Computed values

r2SCAN predicts that Ag2ZnTeI2 (P3m1) has a calculated density of 5.60 g/cm³, an E_compound − E_competing phases of 29 meV atom⁻¹ and a cohesive energy of the solid of 2.38 eV atom⁻¹. r2SCAN gives LaAuSiH (P-3m1) a calculated density of 8.61 g/cm³, an E_compound − E_competing phases of -23 meV atom⁻¹ and an electronic density of states at the Fermi level N(E_F) of 0.32 per eV per atom. r2SCAN gives CuNi2O4 (P2/m) a calculated smallest direct band-gap energy E_g,dir of 0.40 eV. r2SCAN predicts that MgTiO(PO4)F (P212121) has a pressure coefficient dν/dP of the highest optical mode at Γ of 3.78 cm⁻¹ per GPa, a Grüneisen constant of the highest-wavenumber vibration at the Brillouin zone centre of 0.35, a Raman pressure coefficient ∂ω/∂p (highest-frequency Raman line) of 3.78 cm⁻¹ per GPa, a bulk modulus K under hydrostatic loading of 102 GPa and a highest zone-centre vibrational wavenumber excluding the longitudinal-optical (LO) shift of 1098 cm⁻¹. PBE gives GaSF (P-6m2) a calculated density of 3.60 g/cm³, an E_compound − E_competing phases of 205 meV atom⁻¹ and a cohesive energy of the solid of 3.60 eV atom⁻¹. r2SCAN predicts that K3LuSi2O6(OH)2 (P-1) has a ΔH_f of -2.58 eV atom⁻¹. r2SCAN+rVV10 gives Bi3SbBrCl3 (C2/m) a calculated smallest direct band-gap energy E_g,dir of 0.65 eV. r2SCAN+rVV10 gives Hf2Sb3Te (Cm) a width of the energy window where the principal components of Re ε differ in sign of 0.00 eV, a C* of 3, a lightness L* of 75, a redness (a*) of -3, a CIE 1976 colour parameter b* of 1 and a minimum plasma energy over polarizations of 2.50 eV. r2SCAN+rVV10 predicts that Zn2(NH2)F3 (C2) has a calculated band gap of 3.34 eV. a calculation of effective masses (r2SCAN on HSE06's structure, without spin-orbit coupling) predicts that Ba2CdWO6 (I4/m) has a r²SCAN mean hole effective mass m_h* of 1.01 m₀, a conduction-band density of states effective mass of 3.36 m₀, an electron effective mass in the lightest direction of 1.82 m₀, a maximum directional electron effective mass of 2.12 m₀, a CB to CB+1 separation ΔE at the CBM k-point of 0.58 eV and a hole DOS mass of 9.42 m₀. HSE06, on the structure from r2SCAN gives Na3LiBe2F8 (C2/c) a high-frequency dielectric constant (HSE06) of 1.82. HSE06 gives Rb3NbTe4 (Pnma) a calculated band gap of 1.89 eV. HSE06 predicts that Al2TeSe4 (I4/m) has a calculated smallest direct band-gap energy E_g,dir of 2.58 eV. DD-r2SCANH predicts that chalcopyrite magnesium silicon nitride has a calculated band gap of 5.78 eV. As measured, MgSiN2 (Pna21) has a band gap of 5.6 eV (X-ray emission and absorption). HSE06 with spin-orbit coupling predicts that NaAu3S2 (R-3m) has a calculated band gap of 3.26 eV. r2SCANh predicts that RbTlI6 (Pmn21) has a ΔH_f of -0.66 eV atom⁻¹. r2SCAN gives rhombohedral yttrium oxychloride a calculated density of 3.90 g/cm³, an E_compound − E_competing phases of -101 meV atom⁻¹ and a cohesive energy of the solid of 6.19 eV atom⁻¹. HSE06 gives Hg3Cl2 (C2/m) a calculated band gap of 1.39 eV. r2SCAN+rVV10 predicts that KNbB2O6 (Cc) has a calculated density of 3.21 g/cm³, an E_compound − E_competing phases of 30 meV atom⁻¹ and a cohesive energy of the solid of 6.46 eV atom⁻¹. Boltzmann equation in r2SCAN predicts that LuN (Fm-3m) (temperature: 300) has an average lattice thermal conductivity at 300 K (r2SCAN) of 31.4 W/m-K, a lowest directional κ_L at 300 K (r2SCAN, phonon BTE) of 31.38 W/m-K, a κ_L,max/κ_L,min at 300 K (r2SCAN, BTE) of 1.00, a mean relative phonon linewidth at 300 K (BTE, r2SCAN) of 1.3 % and a coherence fraction κ_C/(κ_P + κ_C) at 300 K from r2SCAN BTE calculations of 1 %. r2SCAN+rVV10 predicts that Ti(SeO3)2 (P-3) has a lowest optical phonon frequency of 85 cm⁻¹, a highest Γ-point phonon frequency including LO–TO splitting of 924 cm⁻¹, a total hyperbolic bandwidth of 389 cm⁻¹ and an ω_min of the polar optical modes of 174 cm⁻¹. at 0 K, r2SCAN gives Cs2Te3 (Cmc21) a maximum clamped Pockels coefficient r^S of 55.69 pm/V, a clamped n³r along the optimal direction of 1174.5 pm/V and a max. n³r^S/ε (ε parallel to the field) of 111.02 pm/V. a constant relaxation time in r2SCAN with spin-orbit coupling predicts that RbCuTe (Pmma) has a Seebeck coefficient at 600 K and an electron concentration of 10²⁰ cm⁻³ in the constant relaxation time approximation of -122 μV/K and a CRTA Seebeck coefficient α at a p-type carrier density of 10²⁰ cm⁻³ and 600 K of 248 μV/K. r2SCAN+rVV10 gives Hg9O (R-3m) a net spin moment of 0.00 μB/atom. PBEsol gives Na3Ba5Ir (I4mm) a ΔH_f of -0.06 eV atom⁻¹. r2SCAN gives ThNiGe (F-43m) (temperature: 300) a max. principal κ_L (300 K, BTE, r2SCAN) of 2.66 W/m-K, a lowest directional κ_L at 300 K (r2SCAN, phonon BTE) of 2.66 W/m-K, a κ_L,max/κ_L,min at 300 K (r2SCAN, BTE) of 1.00, an average LTC at 300 K excluding isotope scattering, from r2SCAN Boltzmann transport calculations of 2.72 W/m-K, a mean relative phonon linewidth at 300 K (BTE, r2SCAN) of 2.9 % and a phonon mean-free-path at a normalised accumulated thermal conductivity of 0.5 at 300 K (Peierls–Boltzmann equation, r²SCAN) of 24.1 nm. r2SCAN predicts that RbNa2AgO2 (Pnnm) has a calculated density of 3.98 g/cm³, an E_compound − E_competing phases of 11 meV atom⁻¹ and a cohesive energy of the solid of 3.01 eV atom⁻¹. r2SCAN+D4, from the Fermi surface gives BiTa2Se4 (R-3m) a mean plasma frequency of 3.52 eV. HSE06 predicts that SrAl2As2 (P63/mmc) has a calculated band gap of 0.66 eV. G0W0 from r2SCAN (with r2SCAN's spin-orbit coupling added) predicts that SrSnGeSe3S (Cc) has a calculated G0W0+SOC direct band gap of 2.31 eV and a calculated difference between the direct and fundamental band gaps (G0W0+SOC) of 0.08 eV. r2SCAN predicts that orthorhombic barium chloride (Pnma) has a ΔH_f of -2.95 eV atom⁻¹. Measurements on it find a formation enthalpy of -858.6 kJ/mol. r2SCAN+rVV10 gives Li2AlCl5 (P-1) a mean atomic volume of 21.3 Å^3/atom.